{"compound": "Ag3Al", "space_group": "P-6m2", "system": "(11-20) surface, 5.8 Å film", "method": "r²SCAN", "specific surface energy [J/m²]": 1.07}
{"compound": "SrMgPdSi2", "space_group": "I-4m2", "system": "Co substituting for Pd, 1 in 5", "method": "HSE06", "remark": "doubtful: it includes the strain energy of another functional's geometry", "substitution energy [eV]": 1.47}
{"compound": "ZrTiGe4O12", "space_group": "C2, monoclinic", "system": "neutral interstitial titanium, cell size N_atoms = 36", "method": "PBEsol", "remark": "doubtful: two programs disagree under PBEsol", "total spin magnetic moment of the cell [μ_B]": 2}
{"compound": "SnSb4Se7", "space_group": "P-3m1, trigonal", "system": "bromine-on-selenium substitution (site 4 of 4), 1-in-28 replacement", "method": "HSE06", "calculated largest eigenvalue gap in the neighborhood of the Fermi level [eV]": 0.210, "calculated E_LUMO − E_HOMO [eV]": 0.000}
{"compound": "InPS3Se", "space_group": "P1, triclinic", "system": "chlorine-on-sulfur substitution (site 2 of 3), 1-in-18 replacement", "method": "HSE06", "length of lattice vector a [Å]": 5.799, "unit-cell parameter b [Å]": 6.029, "c-axis length [Å]": 6.280, "atomic volume change ΔΩ/Ω0 [%]": 2.293}
{"compound": "MoCuAl4", "space_group": "P4/mmm", "system": "Cr substituting for Mo, 1 in 4", "method": "PBEsol", "substitution energy [eV]": 0.35}
{"compound": "titanium platinum germanide (Ti6PtGe2)", "space_group": "P-62m, hexagonal", "system": "(10-10) face, 18.6 Å thick", "method": "LDA", "electron work function [eV]": 3.75}
{"compound": "LaNiCuSi2", "space_group": "P4/nmm", "method": "r²SCAN+rVV10", "electronic density of states near the Fermi level (within about 0.2 eV) [states/eV per atom]": 0.363}
{"compound": "Ni3Fe intermetallic", "space_group": "P4/nmm, tetragonal", "method": "r²SCAN+rVV10", "net magnetization [μ_B/atom]": 1.23, "measured": "Ni3Fe (Cu3Au type, Pm-3m): saturation moment per atom 1.2 μB (0 K, ordered state)"}
{"compound": "α-germanium monotelluride", "space_group": "R3m, rhombohedral", "system": "magnesium-on-germanium substitution, 1-in-16 replacement", "method": "r²SCAN", "substitution energy [eV]": -1.65}
{"compound": "BaPd2Ga intermetallic", "space_group": "P6_3/mmc, hexagonal", "system": "(10-10) face, 7.6 Å thick", "method": "HSE06", "electron work function [eV]": 3.01}
{"compound": "cesium potassium lithium antimonide (Cs3KLi2Sb2)", "space_group": "Pm, monoclinic", "method": "r²SCAN", "remark": "doubtful", "hole conductivity effective mass (directional harmonic mean) [m₀]": 3.213}
{"compound": "Hg2Zn2STe3", "space_group": "Cm", "system": "(010) surface, 6.5 Å film", "method": "r²SCAN", "ionisation energy [eV]": 5.62}
{"compound": "AlIn3NPAs2", "space_group": "Pmm2, orthorhombic", "method": "HSE06", "remark": "doubtful: it includes the strain energy of another functional's geometry", "E_mix (ref. In4NPAs2 and Al4NPAs2, both Pmm2) [meV/atom]": 25.58}
{"compound": "TiAg2Cu3Al4 intermetallic", "space_group": "Cm, monoclinic", "system": "neutral missing silver atom (13-fold site), supercell size: 30 atoms, reference: pure elements", "method": "PET-OMat-S (machine-learned potential)", "defect formation energy [eV]": 0.56}
{"compound": "RhCo4 intermetallic", "space_group": "I4/mmm, tetragonal", "system": "(110) face, 7.2 Å thick", "method": "HSE06", "remark": "doubtful: the cells may be in different spin or electronic states, so their differences needn't come from the stated change", "net magnetization [μ_B/atom]": 1.81}
{"compound": "AuAsO4", "space_group": "I-4, tetragonal", "method": "rSCAN", "average volume per atom [Å3/atom]": 13.5}
{"compound": "Ba2HfTiS6", "space_group": "P4mm", "method": "SevenNet-l3i5 (machine-learned potential)", "average volume per atom [Å3/atom]": 24.0}
{"compound": "strontium lanthanum silicide (SrLaSi3)", "space_group": "Cmcm, orthorhombic", "system": "(100) face, 9.0 Å thick", "method": "PBEsol", "remark": "doubtful", "electronic density of states near the Fermi level (within about 0.2 eV) [states/eV per atom]": 0.771}
{"compound": "TiGa2 intermetallic", "space_group": "I4_1/amd, tetragonal", "system": "(001) face, 6.0 Å thick", "method": "HSE06", "calculated energy gap [eV]": 0.00}
{"compound": "tantalum vanadium germanide (Ta9VGe6)", "space_group": "Amm2, orthorhombic", "system": "neutral missing tantalum atom (next to 6 Ge, 7 Ta and 1 V), cell size N_atoms = 32", "method": "r²SCAN", "average nearest-neighbor outward relaxation at the defect site [Å]": -0.026, "maximum host-atom displacement [Å]": 0.355}
{"compound": "CoTeI", "space_group": "P2_1/m, monoclinic", "system": "nanosheet, 1-layer-thick film", "method": "r²SCAN+rVV10", "calculated minimum vertical band gap [eV]": 1.141}
{"compound": "InSbTe2", "space_group": "R3m, rhombohedral", "system": "(11-20) face, 8.6 Å thick", "method": "PBEsol", "specific surface energy [J/m²]": 0.29}
{"compound": "HgTeSe2", "system": "As substituting for Se in a sheet, 1 in 24", "method": "PBEsol", "substitution energy [eV]": 1.05}